DFT results

## CaCuTeF (space group P4/nmm), +1.5% biaxial strain in the (001) plane
r2SCAN results
volume: 19.1 Å³ per atom